First-principles data

CuBiSF2 in Cmcm, (100) surface, 7.7 Å film by PBEsol -> surface formation energy 0.29 J/m²
GaBiTe₂ (gallium bismuth telluride) in R3̄m, (101̄0)-oriented surface, 7.6 Å film by TASK -> EA 3.90 eV
RuO₃ (ruthenium oxide) in P6₃22, (112̄0)-oriented surface, 11.8 Å film by r2SCAN -> surface formation energy 0.69 J/m²
SiO₂ in P6₃22, silicon-site niobium (Nb_Si), 1 in 12 by HSE06 -> net magnetic moment of the simulation cell (spin only) 1 Bohr magnetons, maximum local spin moment 0.783 Bohr magnetons